Calculated properties

Compound & Space group & Case & Method & Two-signed Seebeck coefficient at 600 K [μV/K] \\
\hline
Li$_{4}$Ti$_{4}$Ni$_{5}$Ge$_{5}$ & I$\bar{4}$ & temperature: 600, bands: hse06, doping: 21 & Boltzmann transport in two models of scattering (r2SCAN's bands fitted to HSE06's, with spin-orbit coupling) & 38 \\
Tl$_{4}$PbTe$_{3}$ & I4/mcm & temperature: 600, bands: hse06, doping: 21 & Boltzmann transport in two models of scattering (r2SCAN's bands fitted to HSE06's, with spin-orbit coupling) & 0.0 \\
WTe$_{2}$ & Pnma & - & Boltzmann transport in two models of scattering (r2SCAN's bands fitted to HSE06's, with spin-orbit coupling) & -13 \\
WSi & P$\bar{6}$m2 & - & Boltzmann transport in two models of scattering (r2SCAN's bands fitted to HSE06's, with spin-orbit coupling) & 0.0 \\
NaInBiSb$_{3}$ & Pnma & temperature: 600, bands: hse06, doping: 19 & Boltzmann transport in two models of scattering (r2SCAN's bands fitted to HSE06's, with spin-orbit coupling) & 0.0 \\
YAs & P$\bar{6}$m2 & - & Boltzmann transport in two models of scattering (r2SCAN's bands fitted to HSE06's, with spin-orbit coupling) & 5 \\
WSi$_{2}$ & P6$_{2}$22 & - & Boltzmann transport in two models of scattering (r2SCAN's bands fitted to HSE06's, with spin-orbit coupling) & 29 \\
Sb$_{2}$Te$_{3}$ & Pnma & temperature: 600, bands: hse06, doping: 19 & Boltzmann transport in two models of scattering (r2SCAN's bands fitted to HSE06's, with spin-orbit coupling) & 155 \\